With optB88-vdW//rev-vdW-DF2, we obtain for the reaction Si2H6* → SiH3SiH2* + H* on Si-terminated TaSi2(10-12) precovered with 7.9 CH3O per nm² (periodic surface cell of 1.53 square nanometres) (remark: the same calculation in rev-vdW-DF2 missed its lab check on clean surfaces' barriers; the surface itself rearranges; the layer rearranges into a lower form than its reference; an adsorbed state may be short-lived; it may split as it lands; the layer has a lower arrangement that the search missed; counts from the reactant's rearranged layer; the top may be too high, as its layer is in a higher form than the reactant's; the search may have missed a lower arrangement of the layer; may include a further rebuilding of the surface; the barrier may be far too high, as the top wasn't joined to the reactant; no saddle, as the path falls straight to the products) an energy of the proposed path's top above the adsorbed reactant of 0.83 eV.

Calculations on the surface reaction RhF6* ⟶ RhF5* + F* over Si-terminated MnP-type RhSi (011) (b < a < c) bearing 12.6 Si per nm² of precoverage (periodic surface cell of 1.58 square nanometres) with r²SCAN+rVV10//rev-vdW-DF2 (remark: the same calculation in rev-vdW-DF2 missed its lab check on clean surfaces' barriers; the surface itself rearranges; the layer rearranges into a higher form than its reference, and a lower one may exist; an adsorbed state may be short-lived; it may split as it lands; the search may have missed a lower arrangement of the layer; no saddle was found on the path; further bonds break past the saddle) yield an energy of the proposed path's top above the adsorbed reactant of 0.00 eV.

Calculations on the reaction Si2Cl6* → 2 SiCl3* on Co/Si-terminated CoSi(100) precovered with 1.9 (EtCp) per nm² (periodic surface cell of 1.56 square nanometres) with r²SCAN+rVV10//rev-vdW-DF2 (remark: the same calculation in rev-vdW-DF2 missed its lab check on clean surfaces' barriers; the barrier may be far too high, as the top wasn't joined to the reactant; no saddle, as the path falls straight to the products; the slab's lower magnetic state isn't used) yield an energy of the proposed path's top above the adsorbed reactant of 1.06 eV and an energy of the proposed path's top relative to the gas-phase reactant of -0.43 eV.

With optB88-vdW//rev-vdW-DF2, we obtain for the reaction NiCp(NO)* → Ni(NO)* + (Cp)* on Ni/Si-terminated NiSi(010) (axes b < a < c) (remark: the same calculation in rev-vdW-DF2 missed its lab check; no saddle, and the path may rise further) an energy of the proposed path's top above the adsorbed reactant of 0.82 eV and an energy of the proposed path's top relative to the gas-phase reactant of -2.12 eV.

Calculations on the Br-transfer step from adsorbed SiBrCH3 to the W(110) surface, SiBrCH3* → SiCH3* + Br* with rev-vdW-DF2 (remark: this method missed its lab check; no saddle, as the path falls straight to the products) yield an energy of the proposed path's top above the adsorbed reactant of 0.10 eV.

Calculations on cod dissociation from adsorbed Pt(CH3)2(cod) on Pt(111) (cod: 1,5-cyclooctadiene) with RPBE//rev-vdW-DF2 (remark: it probably has a faster way to split; no saddle, and the path may rise further; the reactant is unbound in this method, so this means little) yield an energy of the proposed path's top above the adsorbed reactant of 0.02 eV.

Calculations on Al(CH3CH(CH2)CH3)2F → Al(CH3CH(CH2)CH3)F + CH3CH(CH2)CH3 (all species adsorbed, NiAl(100), Al termination) with RPBE//rev-vdW-DF2 (remark: the barrier may be far too high, as the top wasn't joined to the reactant; no saddle, as the path falls straight to the products) yield an energy of the proposed path's top above the adsorbed reactant of 0.14 eV and an energy of the proposed path's top relative to the gas-phase reactant of -0.81 eV.

Calculations on the loss of the CH3CH(CH2)CH3 ligand from adsorbed Al(CH3CH(CH2)CH3)(Cp) to form surface-bound Al(Cp) and CH3CH(CH2)CH3 species on Al/Ru-terminated RuAl(110) with rev-vdW-DF2 (remark: this method missed its lab check; an adsorbate's ring lies on the surface, and has nearly left its metal; the barrier may be far too high, as the top wasn't joined to the reactant; no saddle, as the path falls straight to the products) yield an energy of the proposed path's top above the adsorbed reactant of 0.74 eV.